Computed values

P at the Ir(111)/TiN(111) coincidence interface with Ti-terminated TiN, substituting on the most compressed Ir site, one solute atom per 1.02 nm², matched at 16:13 surface cells, rotated by 13.9°, TiN strained by 0.8% and 0.8% by r²SCAN (remark: not checked against measurements; an idealized interface, with no sites tried inside the TiN) => segregation energy from substitutional solution in bulk iridium (negative when the solute is bound) -0.34 eV
P at the Σ3 (112)[1-10] symmetric tilt grain boundary in fcc Ir, one solute atom per 0.72 nm² by r²SCAN (remark: this method missed its lab check) => E_seg at the most favorable segregation site, relative to a substitutional site in bulk Ir (negative if bound) -1.37 eV
Ti at the Ir/SiO2 coincidence phase boundary, (111) plane of Ir against the O-terminated (0001) plane of α-quartz SiO2, most stable interstitial site, one solute atom per 0.83 nm², matched at 13:4 surface cells, rotated by 13.9°, SiO2 strained by -0.4% and -0.4% by r²SCAN (remark: not checked against measurements; an idealized interface, with no sites tried inside the SiO2; the partner has distorted) => segregation energy from substitutional solution in bulk iridium (negative when the solute is bound) -2.92 eV
Th-decorated coherent Ir(111)/Ru(0001) interface, substituting for Ir 3.3 Å from the interface plane, one solute atom per 0.77 nm², matched at 1:1 surface cells, rotated by 0°, Ru strained by 0.5% and 0.5% by r²SCAN (remark: not checked against measurements; an idealized interface, with no sites tried inside the Ru) => segregation energy from substitutional solution in bulk iridium (negative when the solute is bound) 0.00 eV